Q: What does DFT (PBEsol) give for SnBi2PbO6 (R3) (remark: doubtful)?
A: The hole mass (harmonic mean over directions) is 3.243 m_e.

Task: estimate the DFT (PBEsol) result for monoclinic Sn2Pt3Pd5Zr8Ge2Si4 (Cm).
Answer: hole mass (harmonic mean over directions) 0.545 m_e and energy of mixing from Zr4Pt4SnGeSi2 and Zr4Pd4SnGeSi2 in the Pm structure -1.140 meV/atom